formula	symmetry	functional	result
CrCo<sub>3</sub>P<sub>4</sub>	Pm	DFT (r2SCAN)	volume 11.5 Å³ per atom
Sc<sub>6</sub>RuPd	I4/mmm	DFT (r2SCAN)	interband ε2 (0.5 eV) 58; interband ε2 (0.75 eV) 43; interband ε2 (1 eV) 33; interband ε2 (1.25 eV) 23; interband ε2 (1.5 eV) 16; interband ε2 (2 eV) 12
ordered Na<sub>0.5</sub>Li<sub>0.5</sub>InI<sub>2</sub>	P2/m	r2SCAN+rVV10 shifted to the HSE06 gap	refractive index at long wavelengths 2.28; electronic permittivity 5.22; refractive index at 589 nm 2.45; birefringence at long wavelengths 0.122; birefringence at 589 nm 0.157; onset of direct absorption at 1 per μm 3.02 eV
MnFe<sub>3</sub>	Fm-3m	r2SCAN+SOC	spin magnetisation 2.71 T